DFT results

r²SCAN gives diffusion of the interstitial H along the Σ5 (310)[001] symmetric tilt grain boundary in rock-salt TiN (remark: not checked against measurements) an E_seg relative to the same defect in bulk TiN (negative = bound) of -2.56 eV.